Calculated properties

Compound	Space group	Case	Method	Remark	Result
zinc-blende GaAs	F-43m	S on As's site next to interstitial H, charge +1, spin 1/2, about C3v symmetry, nucleus: H with 1 S at 1.60 Å and 1 Ga at 1.76 Å, part of the defect, 1.6 Å from the atom with the most spin	HSE	this charge is never the stable one	A_iso(¹H) 187 MHz; axial component b of the ¹H hyperfine tensor (with A∥ = a + 2b) 17.6 MHz; ∫(ρ↑ − ρ↓) dV over the atom's Voronoi cell 0.243 electrons; PAW-sphere s spin population of the atom 0.049 electrons; p-projected spin magnetization within the atom's PAW sphere 0.010 electrons
gas-phase dissociation MnCp(CO)(NCMe)⁺ → Mn(CO)(NCMe) + Cp⁺	-	NCMe: acetonitrile	ωB97M-V//ωB97X-D3(BJ)	not checked against measurements; a ground state's spin is unsure; spin-contaminated	dissociation energy at 0 K 6.27 eV
SiO2/Si(001)	-	Si dangling bond (backed by three Si, a centre of the Pb family) near the interface, 0.9 Å into the Si from interface 1, total charge 0, reaction: Si-H + HF → Si-F + H2	RPBE	one path at one site in one model; not checked against measurements	forward activation energy 1.24 eV; reverse reaction barrier 2.12 eV; reaction energy ΔE_r (E_FS − E_IS) -0.88 eV
gaseous CrS3	-	name: chromium trisulfide	binary-encounter-Bethe (BEB) theory on G0W0 levels//ωB97X-D3(BJ)	not checked against measurements; spin-contaminated	total ionization cross section at an incident electron energy of 70 eV 14.8 Å²; total ionization cross section at an incident electron energy of 100 eV 14.2 Å²; total ionization cross section at an incident electron energy of 200 eV 11.0 Å²; total ionization cross section at an incident electron energy of 500 eV 6.41 Å²; total ionization cross section at an incident electron energy of 1000 eV 3.87 Å²
non-crystalline In–Ga–Zn oxide with [In]:[Ga]:[Zn] = 1:3:2	-	O atom (bonded to 1 Ga and 3 Zn; 2.90 Å from the defect) at an O vacancy holding one H (charge +1; as H on metal; the missing O was bonded to 2 Ga and 2 Zn; nearest metals Zn at 1.7 Å, Ga at 1.9 Å, Ga at 2.3 Å, Zn at 2.4 Å and Ga at 3.4 Å)	HSE06 on r2SCAN geometries	such values missed their lab check; a learned potential made the glass	¹⁷O C_Q 3.02 MHz
non-crystalline In–Ga–Zn oxide with [In]:[Ga]:[Zn] = 2:1:2	-	O atom (neighbours Zn at 1.88 Å (which has 3 O), In at 2.01 Å (4 O), In at 2.08 Å (6 O); 2.96 Å from the defect) at an O vacancy holding one H (charge +1; as H on metal; the missing O was bonded to 1 In, 1 Ga and 1 Zn; nearest metals Ga at 1.9 Å, Zn at 2.2 Å, Zn at 2.7 Å, In at 3.0 Å and Ga at 3.7 Å)	HSE06 ΔSCF on r2SCAN geometries	not checked against measurements; a learned potential made the glass; without the cell's charged background, about 0.2 eV higher per unit of positive charge	O 1s binding energy relative to the average for oxygen in the defect-free film -0.06 eV
Al4Sb3As	P-43m	interstitial Mn, an ordered alloy	DD-RSH-CAM	a lower state may be missing; this method missed its lab check	highest thermodynamically stable charge state 2 e; lowest charge state that is stable 0.00 e
orthorhombic HfO2	Pca2_1	Sc_Hf, net magnetization 1 μB (q = 0), 0 μB (q = -1)	r2SCAN + one-dimensional multiphonon theory with HSE06 coupling	the same atoms are lower as another defect; from an extrapolated curve; such values missed their lab check badly, and real capture can be far faster	direct non-radiative multiphonon capture cross-section for holes at 300 K, defect initially in charge state -1 7.1e-16 cm²